Calculated properties

According to DFT (r2SCAN), a (001) slab of TaW3Si8 (tantalum tungsten silicide) (space group #12) (slab thickness = 11.9 Å) has a N(E) within ~0.2 eV of EF of 0.376 states/eV per atom. At the r2SCAN-L level, a freestanding sheet of ScHf3Te8 (scandium hafnium telluride) (space group #12) (thickness of 2 layers) shows a N(E) within ~0.2 eV of EF of 0.271 states/eV per atom. At the r2SCAN+SOC level, a (11-20) slab of dihafnium sulfide (Hf2S) (space group #164) (slab thickness = 5.1 Å) shows a N(E) within ~0.2 eV of EF of 0.919 states/eV per atom. At the DFT (r2SCAN) level, a (010)-oriented film of intermetallic VCr (≈10-Å-thick layer, film plane {110} in the underlying cubic frame) shows a N(E) within ~0.2 eV of EF of 0.923 states/eV per atom. At the DFT (r2SCAN) level, a (110) slab of Zr3PtN (zirconium platinum nitride) (space group #63) (slab thickness = 6.4 Å) shows a N(E) within ~0.2 eV of EF of 0.627 states/eV per atom. At the r2SCAN+SOC level, intermetallic ScPd2Cu (space group #139) shows a N(E) within ~0.2 eV of EF of 0.303 states/eV per atom and an average Fermi velocity of 6.756 10⁵ m/s. At the TM level, the (100) surface of Ga8Al3 (space group C2/m) (12.8 Å film) (remark: doubtful) shows a N(E) within ~0.2 eV of EF of 0.356 states/eV per atom. At the hybrid DFT (HSE06) level, intermetallic MgZrRuRh (space group #216) shows a N(E) within ~0.2 eV of EF of 0.459 states/eV per atom and an average Fermi velocity of 6.931 10⁵ m/s. At the DFT (PBEsol) level, intermetallic La4AgIn (110) (space group #123) (slab thickness = 8.3 Å) shows a N(E) within ~0.2 eV of EF of 1.465 states/eV per atom. At the DFT (PBEsol) level, a (10-10) slab of manganese monogermanide (MnGe) (space group #191) (slab thickness = 7.2 Å) shows a N(E) within ~0.2 eV of EF of 0.628 states/eV per atom, a spin polarisation in the vicinity of the Fermi level of -26.26 % and a largest single-site spin moment (m_max) of 2.037 μ_B. At the BLYP level, intermetallic Co2ZnSn4 (10-11) (space group #166) (slab thickness = 7.2 Å) shows a N(E) within ~0.2 eV of EF of 0.723 states/eV per atom. At the DFT (PBEsol) level, intermetallic MgNiSn2 (space group #65) shows a N(E) within ~0.2 eV of EF of 0.333 states/eV per atom, an average Fermi velocity of 7.156 10⁵ m/s, a Voigt–Reuss–Hill shear modulus of 37.16 GPa, a modulus of elasticity (Hill average) of 94.87 GPa, a νH of 0.276 and a longitudinal wave velocity of the polycrystalline aggregate of 4.339 km/s. According to rev-vdW-DF2, intermetallic MgTaPt2 (110) (space group #123) (slab thickness = 10.1 Å) (remark: doubtful) has a N(E) within ~0.2 eV of EF of 0.603 states/eV per atom. At the optB86b-vdW level, the (010) surface of Mn (space group Cmcm) (13.7 Å film) shows a N(E) within ~0.2 eV of EF of 1.421 states/eV per atom. At the DFT (r2SCAN) level, intermetallic TaAu5 (010) (space group #38) (slab thickness = 8.4 Å) (remark: doubtful: the cells may differ in a second way, such as a distortion that only some of them made, so their differences needn't come from the stated change) shows a N(E) within ~0.2 eV of EF of 0.469 states/eV per atom. According to BEEF-vdW, intermetallic SrMgAg2Zn2 (space group #164) has a N(E) within ~0.2 eV of EF of 0.420 states/eV per atom. At the hybrid DFT (HSE06) level, the (110) surface of MgRh2Si (space group Fm-3m) (4.2 Å film) (remark: doubtful) shows a N(E) within ~0.2 eV of EF of 0.358 states/eV per atom. At the hybrid DFT (HSE06) level, HoPd2Si2 (space group I4/mmm) shows a N(E) within ~0.2 eV of EF of 0.383 states/eV per atom, a spin polarisation in the vicinity of the Fermi level of -6.27 % and a largest single-site spin moment (m_max) of 4.039 μ_B. In experiments on HoPd2Si2 (I4/mmm), the ordered moment is 7.7 μB (for Ho). At the DFT (r2SCAN) level, intermetallic FeCo4 (101) (space group #87) (slab thickness = 7.6 Å) shows a N(E) within ~0.2 eV of EF of 0.780 states/eV per atom, a spin polarisation in the vicinity of the Fermi level of -70.50 % and a largest single-site spin moment (m_max) of 3.119 μ_B. At the DFT (PBEsol) level, a (001) slab of manganese disilicide (MnSi2) (space group #139) (slab thickness = 3.7 Å) shows a N(E) within ~0.2 eV of EF of 0.751 states/eV per atom, a spin polarisation in the vicinity of the Fermi level of -13.90 %, a largest single-site spin moment (m_max) of 2.499 μ_B, a MAE per atom (> 0 for easy axis) of 0.137 meV atom⁻¹, an E_MCA/A of the film (> 0 for easy axis) of 0.699 mJ/m² and an orbital contribution to the magnetic moment of the most magnetic element of 0.015 μ_B. At the DFT (r2SCAN) level, intermetallic Y2MnGa3 (10-10) (space group #194) (slab thickness = 14.3 Å) shows a N(E) within ~0.2 eV of EF of 0.485 states/eV per atom, a spin polarisation in the vicinity of the Fermi level of 3.22 % and a largest single-site spin moment (m_max) of 3.871 μ_B. At the r2SCAN+D3(BJ)-ATM+SOC level, Sc5Sb4S (110) (space group #139) (slab thickness = 11.4 Å) shows a N(E) within ~0.2 eV of EF of 0.259 states/eV per atom. According to DFT (r2SCAN), the (100) surface of Au7CuAl2 (space group I4/mmm) (4.1 Å film) has a N(E) within ~0.2 eV of EF of 0.328 states/eV per atom. At the HSE12s level, a (001)-oriented film of Y3AlSe2 (yttrium aluminum selenide) (film thickness ~13 Å, plane indexed on the ordered lattice, Sc replacing the outermost Y atoms) shows a N(E) within ~0.2 eV of EF of 0.161 states/eV per atom.